Calculated properties

* ZnF2(110) with one added ZnF2 unit, reaction Zn* + 2 F* + SiCl4(g) → ZnFCl(g) + SiFCl3(g) at the added Zn atom (originally bonded to 5 F), 1.65 nm² cell: HSE06-D3(BJ)//r2SCAN+rVV10 (remark: r2SCAN+rVV10 missed its lab check on which materials etch) overall reaction energy per atom removed 0.99 eV
* fluorinated α-phase Al2O3(0001) with 10.2 F per square nanometre, reaction Al* + 3 F* + 2 CO(g) → Al vacancy + AlF3(CO)2(g) at a top Al atom (originally bonded to 3 F and 3 O), in a rebuilt form of the surface, 1.37 nm² cell: rev-vdW-DF2//r2SCAN+rVV10 (remark: not checked against measurements; the starting site has a lower form; the surface has many rebuilt forms, and lower ones may exist) overall reaction energy per atom removed 3.04 eV
* CdF2(111), reaction Cd* + 2 F* + SiCl4(g) → Cd vacancy + CdFCl(g) + SiFCl3(g) at a top Cd atom (originally bonded to 7 F), 1.50 nm² cell: HSE06-D3(BJ)//r2SCAN+rVV10 (remark: r2SCAN+rVV10 missed its lab check on which materials etch) overall reaction energy per atom removed 2.85 eV
* amorphous AlF3, reaction Al* + 3 F* + PMe3(g) → Al vacancy + AlF3(PMe3)(g) at a top Al atom (originally bonded to 5 F), 1.39 nm² cell: HSE06-D3(BJ)//r2SCAN+rVV10 (remark: not checked against measurements; one site of one small amorphous model) overall reaction energy per atom removed 2.26 eV
* fluorinated monoclinic ZrO2(-111), with 18.0 F per nm², reaction Zr* + 4 F* + 2 Sn(acac)2(g) → Zr vacancy + ZrF2(acac)2(g) + 2 SnF(acac)(g) at a top Zr atom (originally bonded to already come out onto the surface, 6.4 Å from its site, and has 6 F), in a rebuilt form of the surface, 1.33 nm² cell: HSE06-D3(BJ)//r2SCAN+rVV10 (remark: r2SCAN+rVV10 missed its lab check on which materials etch; the surface has many rebuilt forms, and lower ones may exist; the surface is metastable, as it has a lower form) overall reaction energy per atom removed 1.58 eV
* solid CoCl2 (R-3m), etch reaction CoCl2(s) + 2 pyridine(g) → CoCl2(py)2(g) (py = pyridine): r2SCAN+rVV10 overall reaction energy per atom removed -0.43 eV
* HfF4 (amorphous), reaction Hf* + 4 F* + C2H6(g) → Hf vacancy + HfF3(C2H5)(g) + HF(g) at a top Hf atom (originally bonded to 6 F), 1.39 nm² cell: r2SCAN+rVV10 (remark: this method missed its lab check on which materials etch; one site of one small amorphous model) overall reaction energy per atom removed 5.34 eV
* fluorinated wurtzite ZnO(10-10), with 11.9 F per nm², reaction Zn* + 2 F* + THF(g) → Zn vacancy + ZnF2(THF)(g) at a top Zn atom (originally bonded to 4 F and 1 O), 1.34 nm² cell: rev-vdW-DF2//r2SCAN+rVV10 (remark: not checked against measurements; the surface is metastable, as it has a lower form) overall reaction energy per atom removed 1.49 eV